Calculated properties

VZn3Ga3 (space group R-3m), neutral V vacancy, 28-atom cell, from the pure elements by MS-B86bl (remark: doubtful: it includes the strain energy of another functional's geometry) -> defect formation enthalpy ΔH_f 2.38 eV
Sr3RaS4 (space group Cmmm, No. 65), neutral native Sr interstitial, 32-atom cell, from the pure elements by r²SCAN+D4 -> defect formation enthalpy ΔH_f 4.13 eV
HgMnSe2 (space group P63/mmc, No. 194), neutral missing Hg atom, 32-atom cell, from the pure elements by mBEEF (remark: doubtful: it includes the strain energy of another functional's geometry) -> defect formation enthalpy ΔH_f 0.03 eV
RhMnAsO (space group P4/nmm, No. 129), neutral missing Rh atom, 32-atom cell, from the pure elements by DFT-PBEsol -> defect formation enthalpy ΔH_f 2.22 eV
TaMo2VS8 (space group P3m1, No. 156), neutral antisite Ta on the Mo sublattice (site 2 of 2), 36-atom cell, from the pure elements by HSE06+D3(BJ) (remark: doubtful: it includes the strain energy of another functional's geometry) -> defect formation enthalpy ΔH_f -0.71 eV
Ba4Bi2O (space group P21/m), neutral O vacancy, 28-atom cell, from the pure elements by DFT-r2SCAN -> defect formation enthalpy ΔH_f 6.10 eV
W5Mo7 (space group P2/m), neutral C interstitial, 24-atom cell, W-rich by r²SCAN+D3(BJ)-ATM -> defect formation enthalpy ΔH_f 1.66 eV
Mg2Au9 (space group P-1), neutral Au vacancy (site 2 of 5), 33-atom cell, Mg-rich by DFT-PBEsol -> defect formation enthalpy ΔH_f 0.43 eV
Ga6NP5 (space group C222, No. 21), neutral interstitial Cu, 24-atom cell, from the pure elements by DFT-PBEsol -> defect formation enthalpy ΔH_f 1.67 eV
ordered Cd0.5Hg0.5Se0.75Te0.25 (space group P3m1, No. 156), neutral antisite Hg on the Cd sublattice (next to 1 Se and 3 Te), 32-atom cell, from the pure elements by DFT-PBEsol -> defect formation enthalpy ΔH_f 0.55 eV
ordered Sn0.25Ge0.75 (space group C2/m, No. 12), neutral missing Sn atom (next to 4 Ge), 32-atom cell, Sn-rich by OFR2 (remark: doubtful: it includes the strain energy of another functional's geometry) -> defect formation enthalpy ΔH_f 2.74 eV
Ga7P6Sb (space group R3m, No. 160), neutral missing Ga atom (site 6 of 7), 42-atom cell, from the pure elements by r²SCAN+D3(BJ) -> defect formation enthalpy ΔH_f 4.24 eV
Sc3TiN4 (space group Cmmm), neutral Sc vacancy (site 2 of 2), 32-atom cell, from the pure elements by DFT-r2SCAN -> defect formation enthalpy ΔH_f 5.82 eV
PbSnSSe (space group R3m), neutral Sn vacancy (next to 6 Se), 32-atom cell, from the pure elements by DFT-r2SCAN (remark: doubtful: it includes the strain energy of another functional's geometry) -> defect formation enthalpy ΔH_f 0.76 eV
Sr2Zn3Al4Si (space group P-4m2), neutral Al interstitial, 30-atom cell, from the pure elements by DFT-r2SCAN -> defect formation enthalpy ΔH_f 3.36 eV
Bi2Sb4S2Te7 (space group P3m1), neutral S vacancy (3-fold site), 45-atom cell, from the pure elements by rVV10 -> defect formation enthalpy ΔH_f 1.45 eV